First-principles data

formula & symmetry & method & result \\
\hline
cubic Co13La & Fm-3c & r2SCAN & mean La Bader volume 19.9 Å3; mean Co Bader volume 12.0 Å3 \\
monoclinic Pt2Pd3Rh2 & C2/m & r2SCAN & mean Rh Bader volume 14.1 Å3; mean Pd Bader volume 14.5 Å3; mean Pt Bader volume 16.1 Å3 \\
RbMnScS3 & Cmcm & r2SCAN & mean Rb Bader volume 27.8 Å3; mean Mn Bader volume 12.5 Å3; mean Sc Bader volume 10.3 Å3; mean S Bader volume 31.5 Å3 \\
orthorhombic AuCu5Pt6 & Immm & r2SCAN & mean Pt Bader volume 16.8 Å3; mean Cu Bader volume 10.1 Å3; mean Au Bader volume 16.1 Å3 \\
orthorhombic UPtRbTe3 & Cmcm & r2SCAN+rVV10 & mean Rb Bader volume 27.9 Å3; mean Pt Bader volume 25.3 Å3; mean U Bader volume 21.4 Å3; mean Te Bader volume 39.1 Å3 \\
YScCu2Ga2 & P-3m1 & r2SCAN & mean Y Bader volume 16.4 Å3; mean Sc Bader volume 10.9 Å3; mean Cu Bader volume 18.6 Å3; mean Ga Bader volume 21.0 Å3 \\
rhombohedral Bi2AuAs & R-3m & r2SCAN+rVV10 & mean Au Bader volume 25.9 Å3; mean Bi Bader volume 25.6 Å3; mean As Bader volume 25.5 Å3 \\
monoclinic WTlRbS4 & P2_1/m & r2SCAN+rVV10 & mean Rb Bader volume 26.6 Å3; mean Tl Bader volume 32.6 Å3; mean W Bader volume 15.0 Å3; mean S Bader volume 33.2 Å3 \\
orthorhombic Mo3ScB4 & Amm2 & r2SCAN & mean Sc Bader volume 8.8 Å3; mean Mo Bader volume 13.6 Å3; mean B Bader volume 9.0 Å3 \\
Sr2InSn2 & C2/m & r2SCAN & mean Sr Bader volume 22.3 Å3; mean In Bader volume 31.3 Å3; mean Sn Bader volume 43.0 Å3 \\
BaAu2Se2 & I41/amd & r2SCAN+rVV10 & mean Ba Bader volume 27.1 Å3; mean Au Bader volume 29.3 Å3; mean Se Bader volume 29.5 Å3 \\
tetragonal SnCaSr2N & P4/mmm & r2SCAN+rVV10 & mean Sr Bader volume 20.2 Å3; mean Ca Bader volume 15.5 Å3; mean Sn Bader volume 56.2 Å3; mean N Bader volume 20.9 Å3 \\
rhombohedral Sr3VB3O9 & R-3 & r2SCAN+U & mean Sr Bader volume 16.1 Å3; mean V Bader volume 8.0 Å3; mean B Bader volume 1.5 Å3; mean O Bader volume 14.2 Å3 \\
trigonal Zn2SeS & P3m1 & r2SCAN & mean Zn Bader volume 13.8 Å3; mean Se Bader volume 29.7 Å3; mean S Bader volume 27.2 Å3 \\
monoclinic Bi2KRb2 & C2/c & r2SCAN+rVV10 & mean Rb Bader volume 32.5 Å3; mean K Bader volume 26.3 Å3; mean Bi Bader volume 63.4 Å3 \\
monoclinic CuAlO5As & P2_1/c & r2SCAN & mean Cu Bader volume 10.6 Å3; mean Al Bader volume 3.5 Å3; mean As Bader volume 7.4 Å3; mean O Bader volume 15.8 Å3 \\
orthorhombic Sn7Sc3 & Cmmm & r2SCAN & mean Sc Bader volume 13.2 Å3; mean Sn Bader volume 28.6 Å3 \\
cubic Mg3Ce & Fm-3m & r2SCAN & mean Ce Bader volume 31.2 Å3; mean Mg Bader volume 23.7 Å3 \\
orthorhombic VBa2N3 & Cmce & r2SCAN & mean Ba Bader volume 25.1 Å3; mean V Bader volume 8.0 Å3; mean N Bader volume 17.5 Å3 \\
tetragonal PtLaSr & P4/mmm & r2SCAN & mean Sr Bader volume 28.9 Å3; mean La Bader volume 36.6 Å3; mean Pt Bader volume 41.5 Å3 \\
elpasolite ScKCs2Cl6 & Fm-3m & r2SCAN+rVV10 & mean Cs Bader volume 40.5 Å3; mean K Bader volume 18.7 Å3; mean Sc Bader volume 9.4 Å3; mean Cl Bader volume 34.2 Å3 \\
tetragonal ZnCdO2 & P-4m2 & r2SCAN & mean Cd Bader volume 16.8 Å3; mean Zn Bader volume 11.0 Å3; mean O Bader volume 13.8 Å3 \\
trigonal BiAu2Pd3 & P-3m1 & r2SCAN & mean Pd Bader volume 16.2 Å3; mean Au Bader volume 18.6 Å3; mean Bi Bader volume 19.0 Å3 \\
SnO & Pmn21 & r2SCAN+rVV10 & mean Sn Bader volume 24.0 Å3; mean O Bader volume 14.1 Å3 \\